Calculated properties

r²SCAN on HSE06 geometries run on GaN, Fe_Ga–Fᵢ, charge -1, spin 5/2, about Cs symmetry, nucleus: N with 3 Ga at 1.90 to 1.99 Å and 1 Fe at 2.04 Å, 2.04 Å from the atom with the most spin, mean of 2 alike (remark: in a test radical the isotropic part was over 25% off the all-electron value) finished: isotropic ¹⁴N hyperfine coupling a = 7.12 MHz, axial ¹⁴N hyperfine coupling b (A∥ = a + 2b) = 1.44 MHz
HSE06 run on AlN, Sc_Al–Hᵢ, charge 0, spin 1/2, about Cs symmetry, nucleus: N with 4 Al at 1.88 to 1.91 Å, 2.33 Å from the atom with the most spin (remark: this charge is never the stable one) finished: isotropic ¹⁴N hyperfine coupling a = 7.55 MHz, axial ¹⁴N hyperfine coupling b (A∥ = a + 2b) = 3.05 MHz, quadrupole coupling eQVzz/h of ¹⁴N = 0.07 MHz, net spin on the atom (in its Voronoi cell) = 0.054 electrons, net s spin on the atom (in its PAW sphere) = 0.003 electrons, net p spin on the atom (in its PAW sphere) = 0.038 electrons
r²SCAN on HSE06 geometries run on β-Si3N4 in P63/m, Ag on Si's site, charge -2, spin 1/2, about Cs symmetry, nucleus: N with 2 Si at 1.63 to 1.64 Å and 1 Ag at 2.09 Å, 2.09 Å from the atom with the most spin, mean of 2 alike (remark: in a test radical the isotropic part was over 25% off the all-electron value) finished: isotropic ¹⁴N hyperfine coupling a = 4.68 MHz, axial ¹⁴N hyperfine coupling b (A∥ = a + 2b) = 2.70 MHz
r²SCAN on HSE06 geometries run on BN in F-43m, Si on B's site next to a vacancy of N, charge 0, spin 1, about C3v symmetry, nucleus: N with 4 B at 1.56 to 1.58 Å, 3.39 Å from the atom with the most spin, mean of 3 alike (remark: in a test radical the isotropic part was over 25% off the all-electron value) finished: isotropic ¹⁴N hyperfine coupling a = -0.68 MHz, axial ¹⁴N hyperfine coupling b (A∥ = a + 2b) = 0.39 MHz